Calculated properties

## gas-phase reaction CH3CHCCCH2 → CH2CHCCCH2 + H
PBE0-D3(BJ) results
enthalpy change for the reaction at 298 K: 312.8 kJ mol⁻¹
ΔrS at 298 K, 1 bar: 115 J/(mol K)

## TiN(100) (clean surface), MoO2Cl2 adsorbed on a full inhibitor layer of aniline (bound by aniline → C6H6N* + ½ H2; 4.5 per nm²), less one molecule per cell,, 1.78 nm² cell
transition-state theory on rev-vdW-DF2//r²SCAN+rVV10 results
remark: not checked against measurements; with estimated vibrations
Arrhenius desorption activation energy of the intact molecule at 400 °C: 3.38 eV
log10 of the rate constant for non-dissociative desorption in s⁻¹ at 250 °C: -13.5
log10 of the rate constant for non-dissociative desorption in s⁻¹ at 400 °C: -6.2
log10 of the rate constant for non-dissociative desorption in s⁻¹ at 550 °C: -1.6